At the DD-RSH-CAM with spin-orbit coupling level, pyrochlore Ge2Lu2O7 (space group No. 227) shows a calculated excess of the least direct gap over the band gap by DD-RSH-CAM of 0.08 eV.
According to DD-RSH-CAM with spin-orbit coupling, delafossite CuO2Y (space group No. 166) has a calculated excess of the least direct gap over the band gap by DD-RSH-CAM of 0.13 eV.
According to DD-RSH-CAM with spin-orbit coupling, chalcopyrite BeSiAs2 (space group I-42d) has a calculated excess of the least direct gap over the band gap by DD-RSH-CAM of 0.02 eV.
According to DD-RSH-CAM with spin-orbit coupling, O4PbZr (space group No. 13) has a calculated excess of the least direct gap over the band gap by DD-RSH-CAM of 0.24 eV.
According to DD-RSH-CAM with spin-orbit coupling, HgS3Sn (space group No. 20) has a calculated excess of the least direct gap over the band gap by DD-RSH-CAM of 0.00 eV.
At the DD-RSH-CAM with spin-orbit coupling level, Cd3ZnS4 (space group I-42m) shows a calculated excess of the least direct gap over the band gap by DD-RSH-CAM of 0.00 eV.
At the DD-RSH-CAM with spin-orbit coupling level, LuAuO2 (space group R-3m) shows a calculated excess of the least direct gap over the band gap by DD-RSH-CAM of 0.00 eV.
At the DD-RSH-CAM with spin-orbit coupling level, GeO8S2 (space group No. 15) shows a calculated excess of the least direct gap over the band gap by DD-RSH-CAM of 0.06 eV.
According to DD-RSH-CAM with spin-orbit coupling, CdTe2Zn (space group No. 122) has a calculated excess of the least direct gap over the band gap by DD-RSH-CAM of 0.00 eV.
According to DD-RSH-CAM with spin-orbit coupling, chalcopyrite As2BeSn (space group No. 122) has a calculated excess of the least direct gap over the band gap by DD-RSH-CAM of 0.17 eV.
According to DD-RSH-CAM with spin-orbit coupling, In2SeTe (space group No. 160) has a calculated excess of the least direct gap over the band gap by DD-RSH-CAM of 0.00 eV.
According to DD-RSH-CAM with spin-orbit coupling, Lu2O5Zr (space group No. 15) has a calculated excess of the least direct gap over the band gap by DD-RSH-CAM of 0.10 eV.
According to DD-RSH-CAM with spin-orbit coupling, Ba2GaTe5Y (space group No. 36) has a calculated excess of the least direct gap over the band gap by DD-RSH-CAM of 0.00 eV.
At the DD-RSH-CAM with spin-orbit coupling level, Al2Ga3O14SnY3 (space group No. 150) shows a calculated excess of the least direct gap over the band gap by DD-RSH-CAM of 0.12 eV.
According to DD-RSH-CAM with spin-orbit coupling, NaGe2N3 (space group Cmc21) has a calculated excess of the least direct gap over the band gap by DD-RSH-CAM of 0.11 eV.
At the DD-RSH-CAM with spin-orbit coupling level, AsS2 (space group No. 12) shows a calculated excess of the least direct gap over the band gap by DD-RSH-CAM of 0.31 eV.
At the DD-RSH-CAM with spin-orbit coupling level, chalcopyrite CuBSe2 (space group I-42d) shows a calculated excess of the least direct gap over the band gap by DD-RSH-CAM of 0.00 eV.
According to DD-RSH-CAM, Sc2TiO5 (space group Cmc21) has a calculated excess of the least direct gap over the band gap by DD-RSH-CAM of 0.05 eV.
According to DD-RSH-CAM with spin-orbit coupling, Ge3Li4O10Si (space group No. 1) has a calculated excess of the least direct gap over the band gap by DD-RSH-CAM of 0.00 eV.
At the DD-RSH-CAM level, β-NaVO3 (space group Pnma) shows a calculated excess of the least direct gap over the band gap by DD-RSH-CAM of 0.05 eV.
According to DD-RSH-CAM with spin-orbit coupling, C4O4Ru (space group No. 72) has a calculated excess of the least direct gap over the band gap by DD-RSH-CAM of 0.04 eV.
According to DD-RSH-CAM with spin-orbit coupling, Cu2RbTaTe4 (space group No. 40) has a calculated excess of the least direct gap over the band gap by DD-RSH-CAM of 0.04 eV.
At the DD-RSH-CAM with spin-orbit coupling level, Ruddlesden-Popper Ba2O4Zr (space group No. 139) shows a calculated excess of the least direct gap over the band gap by DD-RSH-CAM of 0.20 eV.
At the DD-RSH-CAM with spin-orbit coupling level, Al3As2CuTe2 (space group No. 115) shows a calculated excess of the least direct gap over the band gap by DD-RSH-CAM of 0.00 eV.
At the DD-RSH-CAM with spin-orbit coupling level, La3InTe6 (space group P-1) shows a calculated excess of the least direct gap over the band gap by DD-RSH-CAM of 0.00 eV.
According to DD-RSH-CAM with spin-orbit coupling, spinel In2MgO4 (space group No. 227) has a calculated excess of the least direct gap over the band gap by DD-RSH-CAM of 0.00 eV.
At the DD-RSH-CAM with spin-orbit coupling level, MgS3Zn2 (space group No. 9) shows a calculated excess of the least direct gap over the band gap by DD-RSH-CAM of 0.00 eV.
At the DD-RSH-CAM with spin-orbit coupling level, LaCuSe2 (space group P21/c) shows a calculated excess of the least direct gap over the band gap by DD-RSH-CAM of 0.00 eV.
According to DD-RSH-CAM, zinc-blende BeS (space group F-43m) has a calculated excess of the least direct gap over the band gap by DD-RSH-CAM of 2.77 eV.
According to DD-RSH-CAM with spin-orbit coupling, TlYS2 (space group R-3m) has a calculated excess of the least direct gap over the band gap by DD-RSH-CAM of 1.19 eV.
According to DD-RSH-CAM with spin-orbit coupling, Ga2SiTe (space group I-42d) has a calculated excess of the least direct gap over the band gap by DD-RSH-CAM of 0.11 eV.
At the DD-RSH-CAM level, GaO3Pr (space group No. 62) (remark: 4f levels left out) shows a calculated excess of the least direct gap over the band gap by DD-RSH-CAM of 0.07 eV.